r²SCAN predicts that neutral antisite molybdenum on the tungsten sublattice in MoWTaTi in F-43m (32 atoms per supercell, pure elements as reference) has a defect formation energy of -0.26 eV.

SevenNet-l3i5 (machine-learned potential) predicts that a neutral nickel vacancy in NiPtFe2 in I4/mmm (32 atoms per supercell, pure elements as reference) has a defect formation energy of 1.59 eV.

PET-OMat-S (machine-learned potential) gives a neutral indium vacancy (site 4 of 4) in In4N3P in P3m1 (32 atoms per supercell, pure elements as reference) a defect formation energy of 4.20 eV.

GGA-PBEsol gives a neutral Ge vacancy (site 1 of 2) in YIr4Ge6 in I-42m (33-atom cell, from the pure elements) (remark: doubtful) a defect formation energy of 0.91 eV.

r²SCAN predicts that neutral antisite zirconium on the tungsten sublattice in WV4Zr in F-43m (24 atoms per supercell, pure elements as reference) has a defect formation energy of 0.62 eV.

LAK gives a neutral Ge-on-Si antisite (site 4 of 5) in GeSi11 in P31m (36-atom cell, Si-rich) (remark: doubtful: it includes the strain energy of another functional's geometry) a defect formation energy of -0.19 eV.

r2SCAN+SOC predicts that a neutral nitrogen interstitial in ScLa2Te2S2 in I4/mmm (35 atoms per supercell, pure elements as reference) (remark: doubtful: it includes the strain energy of another functional's geometry) has a defect formation energy of -2.18 eV.

PET-OMAD-S (machine-learned potential) predicts that a neutral strontium vacancy (site 2 of 2) in Ti2ScSr3O9 in P-3m1 (30 atoms per supercell, pure elements as reference) has a defect formation energy of 9.42 eV.

HSE gives a neutral oxygen vacancy (next to 1 Ir) in IrK2O4 in C2/m (28 atoms per supercell, pure elements as reference) (remark: doubtful: it includes the strain energy of another functional's geometry) a defect formation energy of 1.23 eV.

PET-OMAD-S (machine-learned potential) gives neutral antisite beryllium on the zinc sublattice (site 1 of 2) in Zn2BeMgTe4 in P3m1 (32 atoms per supercell, pure elements as reference) a defect formation energy of 0.23 eV.

MACE-MPA-0 (machine-learned potential) predicts that a neutral Se vacancy (site 1 of 4) in Ta2MoSe4Te2 in P3m1 (36-atom cell, from the pure elements) (remark: doubtful: it includes the strain energy of another functional's geometry) has a defect formation energy of 2.56 eV.

r²SCAN gives a neutral gold vacancy (next to 6 Au, 2 Ca and 6 La) in Au6La5Ca in C2/m (24 atoms per supercell, pure elements as reference) a defect formation energy of 1.81 eV.

r2SCAN+D3(BJ)-ATM predicts that a neutral vanadium vacancy in CrVO4-type PVO4 in Cmcm (36 atoms per supercell, pure elements as reference) (remark: not the ground state; doubtful: it includes the strain energy of another functional's geometry) has a defect formation energy of 6.52 eV.

r²SCAN predicts that a neutral niobium vacancy in AlCr3Nb2 in R-3m (24 atoms per supercell, pure elements as reference) has a defect formation energy of 4.98 eV.

r2SCAN+D3(BJ) gives a neutral hafnium vacancy in HfAt4 in P-1 (30-atom simulation cell, Hf-rich chemical potentials) a defect formation energy of 4.49 eV.

GGA-PBEsol gives a neutral Co-on-Fe antisite (6-fold site) in FeCo2 in R3m (24-atom cell, Fe-rich) a defect formation energy of -0.20 eV.

GGA-PBEsol predicts that a neutral rubidium vacancy in PdRb2SSe in Imm2 (35 atoms per supercell, pure elements as reference) has a defect formation energy of 2.23 eV.

DFT-LDA predicts that a neutral carbon interstitial in Zn6Cu5Pd in Cmmm (36 atoms per supercell, pure elements as reference) (remark: doubtful: it includes the strain energy of another functional's geometry) has a defect formation energy of 2.46 eV.

MACE-MPA-0 (machine-learned potential) gives neutral interstitial tantalum in Pt2SnTaSe8 in Pm (24 atoms per supercell, pure elements as reference) (remark: doubtful: it includes the strain energy of another functional's geometry) a defect formation energy of 0.35 eV.

MACE-MPA-0 (machine-learned potential) predicts that a neutral sulfur vacancy (site 2 of 4) in a sheet of Ti2Hf3S4Se6 (30 atoms per supercell, pure elements as reference) has a defect formation energy of 2.30 eV.

rev-vdW-DF2 predicts that a neutral sulfur vacancy (site 1 of 2) in Sn4TiS2Se8 in P3m1 (45 atoms per supercell, pure elements as reference) (remark: doubtful: it includes the strain energy of another functional's geometry) has a defect formation energy of 1.24 eV.

HSE gives a neutral phosphorus vacancy in SrLiP in P63/mmc (24 atoms per supercell, pure elements as reference) (remark: doubtful: it includes the strain energy of another functional's geometry) a defect formation energy of 4.59 eV.

r²SCAN gives neutral antisite gallium on the arsenic sublattice (site 4 of 4) in Al3GaAs4 in P3m1 (32 atoms per supercell, pure elements as reference) (remark: doubtful) a defect formation energy of 3.08 eV.

rev-vdW-DF2 predicts that a neutral Pd vacancy in BaPtPdIn2 in P4/nmm (30-atom cell, from the pure elements) (remark: doubtful: it includes the strain energy of another functional's geometry) has a defect formation energy of 0.81 eV.

r²SCAN predicts that a neutral rubidium vacancy in RhNaRb2Br6 in P-3m1 (30 atoms per supercell, pure elements as reference) has a defect formation energy of 4.78 eV.

GGA-PBEsol predicts that a neutral hafnium vacancy in Al3RuHf2 in R-3m (24 atoms per supercell, pure elements as reference) has a defect formation energy of 3.08 eV.

DFT-LDA gives a neutral aluminum vacancy in AlB4P3As2 in R3m (70 atoms per supercell, pure elements as reference) (remark: doubtful: it includes the strain energy of another functional's geometry) a defect formation energy of 0.61 eV.

r²SCAN predicts that a neutral iron vacancy (site 2 of 4) in PtFe8Ti3 in P3m1 (36 atoms per supercell, pure elements as reference) (remark: doubtful) has a defect formation energy of 0.94 eV.

GGA-PBEsol predicts that a neutral phosphorus vacancy in Ga2In2PSb3 in P3m1 (32 atoms per supercell, pure elements as reference) has a defect formation energy of 2.06 eV.

vdW-DF-C09 gives a neutral oxygen vacancy (site 3 of 8) in Ti3SiO8 in Cm (36 atoms per supercell, pure elements as reference) (remark: doubtful: it includes the strain energy of another functional's geometry) a defect formation energy of 6.43 eV.

HSE predicts that a neutral strontium vacancy in Al4PdPt3Sr2 in P-4m2 (30 atoms per supercell, pure elements as reference) (remark: doubtful: it includes the strain energy of another functional's geometry) has a defect formation energy of 3.11 eV.

HSE predicts that a neutral niobium vacancy (site 1 of 4) in Nb4TaCN4 in I4mm (50 atoms per supercell, pure elements as reference) (remark: doubtful: it includes the strain energy of another functional's geometry) has a defect formation energy of 1.37 eV.